First-principles data

| compound | system | theory | remark | nearest-neighbour La–N distance, charge state -1 [Å] | displacement of La from the lattice site in charge state -1 [Å] | nearest-neighbour La–N distance, charge state -2 [Å] | displacement of La from the lattice site in charge state -2 [Å] | nearest-neighbour La–N distance, charge state -3 [Å] | displacement of La from the lattice site in charge state -3 [Å] |
|---|---|---|---|---|---|---|---|---|---|
| β-silicon nitride | La_{Si} center | DD-RSH-CAM | this charge state isn't settled | 2.28 | 2.19 | 2.33 | 2.22 | 2.42 | 2.30 |